Compound & System & Theory & Remark & Result \\
\hline
otherwise H-terminated GaN(0001) & reaction N2H4(g) + CH3* → N2H3* + CH4(g) (exchange with a surface group; the molecule's H atom bonds to the surface group's C atom, and the rest of the molecule stays on the surface) at a surface Ga atom, H-covered to 0.75 monolayer, next to an H-covered Ga, 1.05 nm² periodic surface cell & HSE06-D3(BJ)//r²SCAN+rVV10 & not checked against measurements & adsorption energy of the reactant before it reacts (negative values mean binding) -2.28 eV; reaction energy ΔE, separated reactants → separated products -1.43 eV; energy of reaction from isolated reactants to adsorbed products, before any product desorbs -1.80 eV; desorption energy of the gaseous product 0.37 eV \\
H/Si(100)-(2×1) with one H at each end of every dimer & reaction Si-H* + Mg(EtCp)2 → Si-Mg(EtCp)* + EtCpH (ligand exchange on a hydrogen-ended surface), cell area 1.18 nm² & RPBE//r²SCAN+rVV10 & not checked against measurements & ΔE$_{ads}$ of the pre-reaction complex (negative when bound) 0.49 eV; overall reaction energy ΔE (isolated reactants → isolated products) 0.50 eV; E(adsorbed products before desorption) − E(separated reactants) 1.19 eV; desorption energy of the gas-phase product -0.69 eV \\
NH$_2$/NH-terminated β-Si$_3$N$_4$(0001) (6.0 NH$_2$/nm², 6.0 NH/nm²) & etch step (*N)2Si(OH)2 + HF(g) → (*N)SiF(OH)2 + *NH (HF breaking the Si-N back bond; once the site has reacted with 1 H2O; the site also has a dative bond to *NH2), cell area 1.50 nm² & HSE06-D3(BJ)//r²SCAN+rVV10 with a CCSD(T) cluster correction & not checked against measurements & ΔE$_{ads}$ prior to reaction (< 0 when bound) -0.72 eV \\
4H-polytype SiC(0001) otherwise covered by H & reaction PH3(g) → PH2* + H* (dissociative adsorption) at two neighbouring top atoms (bare Si and bare Si), 0.98 nm² supercell & HSE06-D3(BJ)//r²SCAN+rVV10 & not checked against measurements; its electronic state is in doubt & adsorption energy of the reactant before it reacts (negative values mean binding) -1.30 eV; reaction energy relative to the separated reactants -3.58 eV \\
hydroxylated h-La$_2$O$_3$(0001) with 10.0 OH/nm² & reaction OH* + MeOH → OMe* + H2O (surface group's replacement), 1.20 nm² supercell & rev-vdW-DF2//r²SCAN+rVV10 & not checked against measurements & adsorption energy of the reactant before it reacts (negative values mean binding) -0.95 eV; reaction energy ΔE, separated reactants → separated products -0.08 eV; energy of reaction from isolated reactants to adsorbed products, before any product desorbs -0.43 eV; desorption energy of the gaseous product 0.34 eV \\
silanol-terminated SiO$_2$(101) in the α-cristobalite structure, α$_{OH}$ = 4.9 OH/nm² (single silanols only) & reaction O-WF5* + BH3 → O-WHF4* + BH2F (ligand swap with a co-reactant; following O-H* + WF6 → O-WF5* + HF; the grafted W is bonded to one O of the surface), 1.63 nm² supercell & RPBE//r²SCAN+rVV10 & not checked against measurements & adsorption energy of the reactant before it reacts (negative values mean binding) -0.47 eV; reaction energy ΔE, separated reactants → separated products 0.45 eV; reaction energy ΔE, separated reactants → separated products, at the most favorable site found 0.60 eV; energy of reaction from isolated reactants to adsorbed products, before any product desorbs 0.38 eV; desorption energy of the gaseous product 0.07 eV \\
(2×1)-reconstructed Ge(100) surface with each dimer atom capped by a single Br & etch step (*Ge)2(*GeBr)GeBr + MeOH(g) → (*Ge)2(*GeBr)Ge(OCH3) + HBr(g) (MeOH replacing Br), cell area 1.28 nm² & HSE06-D3(BJ)//r²SCAN+rVV10 with a ωB97M-V cluster correction & not checked against measurements & ΔE$_{ads}$ prior to reaction (< 0 when bound) -0.21 eV; overall reaction energy (isolated reactants to isolated products) 0.71 eV; ΔE$_{rxn}$ from isolated reactants to adsorbed products (before desorption) 0.45 eV; desorption energy of the gas-phase product 0.26 eV \\
(01-12) GaF$_3$ at the fivefold site & ligand transfer F* + NbCl5 → Cl* + NbFCl4, which hands Cl to a top Ga atom (originally bonded to 5 F), 2.01 nm² supercell & rev-vdW-DF2//r²SCAN+rVV10 & not checked against measurements & ΔE$_{ads}$ before reaction (negative if bound) -1.43 eV \\
hydroxylated m-HfO$_2$(-111) (2.3 terminal OH, 2.3 bridging OH and 2.3 H$_2$O nm⁻²) & reaction O-H* + Hf(NMe2)4 → O-Hf(NMe2)3* + HNMe2 (first ligand exchange), cell area 1.31 nm² & rev-vdW-DF2//r²SCAN+rVV10 & not checked against measurements; includes a rearrangement of the surface & ΔE$_{ads}$ of the pre-reaction complex (negative when bound) -1.19 eV \\
clean (110)-oriented GaSb surface & reaction AsH2C(CH3)3(g) → AsH2* + C(CH3)3* (dissociative adsorption; AsH2 goes to the Ga atom and C(CH3)3 to the Sb atom) at two bonded surface atoms (bare Ga and bare Sb), 1.58 nm² supercell & HSE06-D3(BJ)//r²SCAN+rVV10 & not checked against measurements & adsorption energy of the reactant before it reacts (negative values mean binding) -1.25 eV; reaction energy relative to the separated reactants -1.29 eV \\
fluorinated α-Al2O3(0001), with 15.3 F per nm² & ligand transfer F* + TiCl4 → Cl* + TiFCl3, which hands Cl to a top Al atom (originally bonded to 3 O and 3 F; already with 1 Cl in place of as many F), 1.37 nm² cell & RPBE//r²SCAN+rVV10 & not checked against measurements & ΔE$_{ads}$ before reaction (negative if bound) 0.22 eV; energy change of reaction at infinite separation of reactants and products, using the lowest-energy form of the surface found 1.24 eV \\
LiF(100) & ligand transfer F* + B(CH3)3 → CH3* + BF(CH3)2, which hands CH3 to a top Li atom (originally bonded to 5 F), 1.18 nm² supercell & rev-vdW-DF2//r²SCAN+rVV10 & not checked against measurements & ΔE$_{ads}$ before reaction (negative if bound) -0.31 eV \\